DFT results

ordered CaHg₀.₅Zn₀.₅Se₂ (space group R3m) by PBEsol (remark: without LO-TO splitting) => ω_max(Γ) 261 cm-1
Mg₂Sn₃S₃Se₂ (space group R-3m) by PET-MAD-S 1.6 (machine-learned potential) => frequency of the lowest Γ-point optical mode (negative values denote imaginary frequencies) 29.65 cm-1
Ta₂Nb₃CN₄ (space group P3m1) by MACE-MPA-0 (machine-learned potential) => isotropic shear modulus μ (Hill approximation) 136.0 GPa, Hill-averaged Young's modulus 362.0 GPa, elastic modulus C11 587.6 GPa, elastic modulus C12 264.5 GPa, elastic modulus C13 215.9 GPa, elastic modulus C33 643.9 GPa
ordered Cd₀.₂₅Hg₀.₅Zn₀.₂₅Te₀.₅S₀.₅ (space group Cm) by r²SCAN (remark: doubtful: the gap is so narrow that the bands may be inverted) => electron band mass 0.05 mₑ